Relaxed structures from a DFT study of O on As's site at the B core of the 30° Shockley partial in BAs (F-43m)

They can include metastable forms and reference structures, such as a clean host or a free molecule. Learned potentials proposed many of the starting structures, and made any amorphous part.

The defect in the dipole's cell (As287B288O, charge -1), relaxed in r2SCAN:
576
Lattice="18.0959 -16.6167 0.8433 17.1672 16.6167 -0.6945 0 0 13.5337" pbc="T T T"
As 10.55 7.955 -0.255
B 10.552 5.856 -0.224
B 22.353 5.854 -0.164
As 22.325 7.922 -0.163
B 12.526 8.64 -0.163
B 24.259 8.637 -0.228
B 14.586 3.106 -0.054
As 14.531 5.178 -0.11
As 20.412 5.165 -0.103
B 16.489 5.864 -0.093
As 16.465 7.936 -0.105
B 18.422 8.621 -0.106
As 12.536 10.726 -0.143
As 18.422 10.693 -0.082
B 14.515 11.402 -0.085
B 20.375 11.38 -0.104
As 18.529 2.407 -0.022
As 14.555 13.478 -0.022
As 20.397 13.452 -0.047
B 16.533 14.167 0.001
As 16.683 -0.353 0.091
B 12.805 0.335 0.081
B 18.622 0.335 0.069
As 20.675 -3.14 0.234
As 10.909 -0.384 0.153
B 10.94 -2.468 0.255
B 22.607 -2.461 0.267
As 24.707 -5.869 0.41
B 9.05 -5.299 0.393
As 9.052 -3.279 0.393
As 7.089 -5.937 0.488
B 26.682 -5.152 0.52
As 26.693 -3.058 0.507
B 5.171 -2.473 0.602
As 5.221 -0.372 0.737
B 28.7 -2.385 0.8
B 3.336 0.351 0.821
As 34.744 -0.355 0.955
B 32.816 0.352 0.993
As 3.539 2.433 1.004
B 5.547 3.11 1.084
As 28.83 -0.302 1.153
As 5.591 5.188 1.162
B 29.099 3.179 1.271
As 29.129 5.228 1.303
B 7.579 5.851 1.33
As 27.169 2.5 1.447
B 25.255 5.895 1.408
As 25.238 7.948 1.429
B 9.568 8.651 1.412
As 9.651 2.367 1.504
B 23.398 3.035 1.507
As 23.341 5.136 1.495
As 11.566 5.172 1.503
As 13.516 7.947 1.545
B 21.346 8.614 1.54
As 21.451 2.392 1.633
B 11.613 3.093 1.57
As 17.477 5.171 1.607
B 13.533 5.867 1.562
B 19.426 5.858 1.588
As 19.399 7.926 1.579
B 15.482 8.63 1.583
As 15.489 10.706 1.607
As 21.34 10.678 1.565
B 17.454 11.392 1.621
As 8.093 -0.561 1.747
As 15.585 2.412 1.664
B 17.532 3.1 1.657
As 17.49 13.467 1.681
B 19.449 14.161 1.671
As 15.772 -14.175 1.837
B 17.735 -13.478 1.835
As 13.756 -0.359 1.807
As 19.598 -0.362 1.781
As 25.403 -0.36 1.839
B 9.906 0.315 1.812
B 15.689 0.341 1.774
B 21.527 0.322 1.76
As 17.787 -11.406 1.9
B 13.904 -10.701 1.945
B 19.751 -10.718 1.924
B 15.859 -7.947 1.943
As 15.846 -5.88 1.936
B 17.79 -5.19 1.931
As 11.915 -3.142 1.949
As 17.745 -3.12 1.888
B 13.841 -2.431 1.889
B 19.684 -2.434 1.893
As 13.913 -8.639 1.968
As 19.772 -8.644 1.954
B 21.737 -7.959 2.004
As 21.73 -5.883 1.992
B 11.944 -5.21 1.986
As 23.664 -3.118 2.004
B 10.02 -7.983 2.062
As 10.014 -5.932 2.076
B 23.694 -5.191 2.065
B 8.067 -2.567 2.075
B 25.637 -2.405 2.112
As 25.694 -8.668 2.156
As 27.678 -5.872 2.241
B 6.115 -5.252 2.203
As 6.125 -3.2 2.244
B 27.162 0.555 2.18
B 29.662 -5.197 2.39
B 6.341 0.317 2.409
As 29.706 -3.116 2.463
B 31.706 -2.442 2.53
As 2.372 -0.361 2.493
B 0.451 0.349 2.537
As 31.894 -0.355 2.685
B 30.019 0.348 2.758
As 6.552 2.385 2.77
As 30.073 2.452 2.903
B 28.165 5.923 3.014
B 8.578 3.028 3.099
B 26.207 3.279 3.097
As 8.578 5.136 3.067
As 26.205 5.285 3.101
As 10.555 7.946 3.136
B 24.265 8.627 3.147
As 24.331 2.435 3.246
B 22.356 5.848 3.206
B 10.557 5.851 3.163
As 22.327 7.92 3.21
B 12.529 8.636 3.226
As 12.542 10.721 3.25
As 12.627 2.405 3.312
B 14.583 3.103 3.334
B 20.464 3.096 3.323
As 14.529 5.177 3.275
As 20.412 5.165 3.276
B 16.488 5.863 3.292
As 16.465 7.936 3.279
B 18.422 8.622 3.277
As 18.424 10.696 3.301
B 14.518 11.399 3.306
B 20.379 11.384 3.277
As 20.41 13.457 3.333
B 24.361 0.349 3.415
As 18.525 2.408 3.361
As 14.562 13.475 3.375
B 16.535 14.166 3.395
As 18.692 -14.178 3.516
B 20.67 -13.48 3.546
As 16.684 -0.352 3.478
As 22.477 -0.351 3.488
B 12.751 0.336 3.488
B 18.613 0.337 3.459
B 14.84 -13.465 3.559
As 14.874 -11.396 3.616
As 20.727 -11.407 3.617
B 16.824 -10.708 3.603
As 16.837 -8.637 3.631
B 18.791 -7.949 3.641
As 18.78 -5.878 3.633
B 14.867 -5.189 3.628
As 14.827 -3.12 3.586
As 20.692 -3.12 3.609
B 10.928 -2.456 3.643
B 16.76 -2.424 3.565
B 22.64 -2.421 3.641
As 10.815 -0.39 3.559
B 22.705 -10.727 3.685
As 11.001 -8.65 3.73
As 22.729 -8.645 3.711
B 12.941 -7.949 3.671
As 12.929 -5.887 3.667
B 20.735 -5.192 3.662
B 24.705 -7.96 3.814
As 24.712 -5.866 3.788
B 9.026 -5.236 3.781
As 9.014 -3.168 3.784
As 7.087 -5.932 3.868
B 26.692 -5.156 3.889
As 26.706 -3.058 3.852
B 5.199 -2.476 3.982
B 27.232 0.571 3.999
B 28.736 -2.396 4.148
As 5.332 -0.39 4.097
B 3.401 0.342 4.179
As 34.746 -0.356 4.371
As 28.99 -0.316 4.403
B 32.831 0.352 4.417
As 3.551 2.428 4.38
B 5.553 3.104 4.457
As 5.596 5.186 4.541
B 29.135 3.2 4.618
As 27.214 2.528 4.682
As 29.144 5.244 4.675
B 7.581 5.852 4.712
B 25.247 5.93 4.818
As 25.237 7.972 4.828
B 9.566 8.659 4.795
As 9.625 2.357 4.895
B 23.357 3.131 4.934
As 11.56 5.169 4.893
As 23.322 5.195 4.903
B 13.53 5.863 4.949
As 13.515 7.943 4.932
B 21.345 8.612 4.92
As 21.338 10.676 4.948
As 25.532 -0.282 5.008
As 15.591 2.413 5.049
As 21.437 2.417 5.03
B 11.6 3.085 4.958
B 17.537 3.101 5.044
As 17.48 5.172 4.992
B 19.428 5.857 4.972
As 19.399 7.926 4.962
B 15.483 8.627 4.969
As 15.491 10.703 4.995
B 17.456 11.39 5.006
As 17.495 13.465 5.067
B 19.456 14.159 5.053
As 15.782 -14.172 5.23
B 17.741 -13.473 5.226
As 13.777 -0.357 5.178
As 19.595 -0.351 5.179
B 9.8 0.303 5.25
B 15.705 0.343 5.156
B 21.511 0.345 5.155
As 17.792 -11.4 5.286
B 13.916 -10.69 5.324
B 19.755 -10.71 5.309
As 19.777 -8.635 5.338
B 15.865 -7.94 5.327
As 15.851 -5.873 5.321
B 17.796 -5.183 5.316
As 11.92 -3.139 5.326
As 17.754 -3.113 5.271
B 13.846 -2.428 5.27
B 19.697 -2.423 5.277
As 13.92 -8.63 5.351
B 10.022 -7.974 5.434
B 21.743 -7.948 5.386
As 10.017 -5.927 5.439
As 21.741 -5.868 5.373
B 11.948 -5.206 5.364
B 23.708 -5.169 5.44
As 23.685 -3.084 5.372
B 25.652 -2.349 5.422
As 25.694 -8.664 5.539
B 8.041 -2.559 5.541
As 27.675 -5.86 5.624
B 6.111 -5.257 5.588
As 6.112 -3.208 5.642
B 29.657 -5.187 5.776
B 6.228 0.336 5.849
As 29.692 -3.1 5.854
B 31.689 -2.432 5.918
As 8.033 -0.556 5.908
As 2.402 -0.362 5.862
B 0.481 0.349 5.915
As 31.815 -0.339 6.093
B 29.885 0.389 6.163
As 6.526 2.398 6.165
As 30.039 2.474 6.287
B 26.265 3.167 6.444
B 28.175 5.926 6.392
B 8.568 3.035 6.487
As 8.573 5.142 6.454
As 26.237 5.233 6.467
As 10.547 7.963 6.524
B 24.257 8.649 6.534
As 24.356 2.456 6.603
B 10.551 5.86 6.55
B 22.344 5.882 6.604
As 22.32 7.94 6.601
B 12.525 8.641 6.61
As 12.534 10.726 6.634
B 24.499 0.392 6.675
As 12.636 2.406 6.692
B 14.588 3.106 6.717
B 20.465 3.104 6.722
As 14.533 5.178 6.659
As 20.41 5.174 6.668
B 16.491 5.864 6.677
As 16.467 7.936 6.664
B 18.423 8.621 6.662
As 18.423 10.693 6.687
B 14.513 11.402 6.688
B 20.376 11.378 6.663
As 20.398 13.451 6.721
As 22.572 -0.33 6.83
As 18.53 2.412 6.754
As 14.555 13.478 6.758
B 16.533 14.167 6.777
As 18.703 -14.176 6.899
B 14.827 -13.465 6.944
B 20.679 -13.48 6.926
As 10.909 -0.382 6.922
As 16.695 -0.348 6.877
B 12.806 0.336 6.852
B 18.64 0.342 6.868
As 14.873 -11.393 7
As 20.732 -11.405 6.998
B 16.825 -10.705 6.987
As 16.842 -8.632 7.015
B 18.797 -7.942 7.025
As 18.79 -5.869 7.016
B 14.869 -5.183 7.012
B 20.746 -5.178 7.043
As 14.831 -3.114 6.971
As 20.713 -3.103 6.989
B 10.941 -2.466 7.022
B 16.77 -2.419 6.952
B 22.666 -2.401 7.016
B 22.709 -10.726 7.066
As 11 -8.638 7.112
As 22.732 -8.639 7.094
B 12.943 -7.943 7.055
As 12.929 -5.881 7.051
B 24.706 -7.949 7.195
As 24.712 -5.85 7.169
B 9.051 -5.295 7.159
As 9.053 -3.276 7.159
As 26.69 -3.015 7.219
As 7.088 -5.929 7.251
B 26.683 -5.124 7.263
B 5.171 -2.474 7.369
B 28.704 -2.36 7.539
As 5.221 -0.372 7.506
B 3.335 0.351 7.593
As 34.749 -0.355 7.743
B 32.825 0.353 7.792
As 3.54 2.434 7.773
As 28.883 -0.271 7.859
B 5.547 3.113 7.852
As 5.592 5.192 7.929
B 29.123 3.209 8.02
As 29.145 5.254 8.064
B 7.579 5.859 8.097
As 27.185 2.591 8.159
B 25.257 5.943 8.176
As 25.24 7.98 8.194
B 9.554 8.688 8.185
As 9.65 2.367 8.271
B 11.612 3.094 8.338
B 23.385 3.151 8.302
As 11.566 5.174 8.272
As 23.334 5.209 8.277
B 13.532 5.869 8.331
As 13.515 7.949 8.315
As 19.401 7.928 8.349
B 21.347 8.618 8.313
As 21.341 10.68 8.335
As 25.446 -0.27 8.37
As 15.589 2.413 8.435
As 21.477 2.421 8.414
B 17.536 3.102 8.432
As 17.48 5.172 8.378
B 19.428 5.86 8.362
B 15.482 8.631 8.352
As 15.488 10.707 8.378
B 17.453 11.392 8.391
B 19.449 14.159 8.441
As 8.092 -0.56 8.513
B 15.694 0.343 8.549
As 17.489 13.466 8.453
As 15.779 -14.172 8.611
B 17.74 -13.474 8.606
As 13.76 -0.357 8.577
As 19.69 -0.341 8.576
B 9.905 0.315 8.579
B 21.672 0.356 8.574
As 17.792 -11.401 8.669
B 13.918 -10.685 8.709
B 19.756 -10.71 8.692
As 13.924 -8.624 8.734
As 19.779 -8.633 8.721
B 15.869 -7.935 8.71
As 15.858 -5.867 8.703
B 17.807 -5.175 8.698
As 11.918 -3.137 8.716
As 17.773 -3.102 8.654
B 13.844 -2.427 8.658
B 19.725 -2.412 8.663
B 27.198 0.634 8.692
B 10.026 -7.967 8.83
B 21.744 -7.944 8.769
As 10.018 -5.921 8.842
As 21.744 -5.861 8.756
B 11.948 -5.202 8.753
B 23.707 -5.159 8.824
As 23.686 -3.073 8.761
B 8.067 -2.566 8.842
B 25.629 -2.314 8.801
As 25.691 -8.655 8.923
As 27.651 -5.808 9.022
B 6.117 -5.252 8.971
As 6.127 -3.2 9.012
B 29.646 -5.174 9.157
As 29.669 -3.094 9.234
B 6.342 0.318 9.176
B 31.68 -2.435 9.301
As 2.372 -0.362 9.267
B 0.451 0.348 9.316
As 31.84 -0.349 9.476
As 6.552 2.386 9.536
B 29.938 0.352 9.553
As 30.053 2.455 9.668
B 26.24 3.368 9.834
As 8.577 5.141 9.832
B 28.182 5.952 9.777
B 8.577 3.031 9.865
As 26.228 5.343 9.859
B 10.553 5.859 9.927
As 10.548 7.961 9.899
B 24.268 8.631 9.924
As 24.4 2.51 9.961
As 14.529 5.177 10.042
B 22.358 5.865 9.994
As 16.466 7.937 10.046
As 22.327 7.93 9.991
B 12.523 8.646 9.991
B 18.423 8.623 10.046
As 12.529 10.734 10.015
B 20.381 11.383 10.047
B 24.933 0.521 10.142
As 12.626 2.404 10.078
As 18.539 2.41 10.133
B 14.582 3.104 10.101
B 20.479 3.098 10.102
As 20.418 5.169 10.051
B 16.488 5.864 10.06
As 18.426 10.695 10.069
B 14.509 11.403 10.072
As 14.545 13.48 10.141
As 20.412 13.456 10.102
As 16.707 -0.349 10.243
B 18.649 0.339 10.229
B 16.524 14.167 10.162
As 18.691 -14.177 10.287
B 14.829 -13.466 10.324
B 20.67 -13.478 10.315
B 16.773 -2.419 10.329
As 10.813 -0.39 10.325
As 22.782 -0.29 10.331
B 12.748 0.335 10.253
As 14.871 -11.395 10.383
As 20.727 -11.405 10.385
B 16.824 -10.705 10.37
As 16.842 -8.631 10.398
B 12.95 -7.935 10.438
B 18.798 -7.94 10.408
As 12.937 -5.878 10.433
As 18.795 -5.863 10.4
B 14.874 -5.181 10.393
B 20.755 -5.168 10.429
As 14.836 -3.115 10.35
As 20.736 -3.084 10.378
B 10.928 -2.455 10.41
B 22.703 -2.38 10.427
B 22.705 -10.722 10.451
As 11.014 -8.63 10.496
As 22.729 -8.638 10.478
B 9.027 -5.233 10.55
B 26.869 0.611 10.466
B 24.703 -7.945 10.58
As 7.088 -5.93 10.64
As 24.702 -5.844 10.558
As 9.015 -3.167 10.552
B 26.643 -5.051 10.678
As 26.622 -2.882 10.671
B 5.201 -2.478 10.751
B 28.675 -2.369 10.913
As 5.335 -0.391 10.864
B 3.405 0.341 10.946
As 34.724 -0.356 11.142
As 28.723 -0.291 11.13
As 3.552 2.428 11.147
B 32.795 0.35 11.191
B 5.553 3.105 11.223
As 5.595 5.187 11.307
As 27.174 2.489 11.397
B 29.101 3.181 11.374
As 29.131 5.232 11.438
B 7.58 5.855 11.476
B 25.259 5.917 11.596
As 25.241 7.963 11.605
B 9.558 8.675 11.555
As 9.624 2.357 11.66
B 11.599 3.085 11.722
B 23.405 3.089 11.693
As 11.559 5.168 11.654
As 23.342 5.167 11.675
B 13.529 5.865 11.713
B 19.428 5.858 11.741
As 13.513 7.945 11.695
As 19.4 7.926 11.731
B 15.482 8.628 11.733
B 21.346 8.612 11.696
As 21.338 10.676 11.72
As 15.591 2.413 11.812
As 21.472 2.402 11.796
B 17.537 3.101 11.808
As 17.48 5.171 11.758
As 15.489 10.704 11.757
B 17.455 11.39 11.771
As 17.493 13.465 11.829
B 19.455 14.16 11.818
As 13.776 -0.358 11.939
As 19.644 -0.354 11.934
B 15.703 0.342 11.912
B 21.595 0.326 11.92
As 15.763 -14.175 11.999
B 17.729 -13.476 11.994
As 17.761 -3.112 12.034
B 13.846 -2.429 12.033
B 19.707 -2.425 12.041
B 9.799 0.303 12.016
As 17.785 -11.404 12.054
B 13.906 -10.697 12.091
B 19.749 -10.714 12.076
As 13.917 -8.634 12.117
As 19.772 -8.64 12.105
B 15.863 -7.943 12.094
As 15.852 -5.874 12.086
As 21.734 -5.877 12.145
B 11.949 -5.206 12.131
B 17.798 -5.184 12.081
As 11.92 -3.14 12.092
B 10.025 -7.976 12.204
B 21.736 -7.954 12.154
As 10.018 -5.929 12.208
B 23.697 -5.186 12.219
As 23.655 -3.117 12.169
As 25.691 -8.66 12.303
B 8.041 -2.56 12.31
As 27.657 -5.833 12.386
B 6.112 -5.259 12.36
As 6.113 -3.209 12.411
B 25.54 -2.171 12.389
B 29.642 -5.171 12.541
As 29.661 -3.083 12.613
O 25.296 -0.802 12.594
As 2.402 -0.363 12.624
B 6.23 0.335 12.616
B 31.662 -2.429 12.681
As 8.034 -0.556 12.676
B 0.481 0.348 12.673
As 31.729 -0.337 12.844
B 29.739 0.385 12.915
As 6.527 2.397 12.93
As 29.993 2.46 13.054
B 26.265 3.068 13.215
As 8.573 5.141 13.218
As 26.237 5.167 13.241
B 28.164 5.899 13.161
As 24.401 2.255 13.322
B 8.568 3.035 13.252
B 24.58 -0.01 13.517
As 12.635 2.405 13.456
B 20.468 3.095 13.475
As 22.533 -0.401 13.645
As 18.7 -14.178 13.663
B 14.797 -13.478 13.711
B 20.676 -13.482 13.691
As 14.826 -3.119 13.734
B 16.763 -2.424 13.711
As 14.856 -11.405 13.767
As 20.729 -11.409 13.764
B 16.813 -10.715 13.754
B 22.706 -10.731 13.833
As 16.832 -8.644 13.782
B 12.936 -7.955 13.822
B 18.785 -7.956 13.792
As 12.924 -5.89 13.817
As 18.775 -5.887 13.784
B 14.864 -5.189 13.777
B 20.725 -5.205 13.814
As 10.993 -8.658 13.88
As 22.728 -8.647 13.861
B 24.703 -7.961 13.965
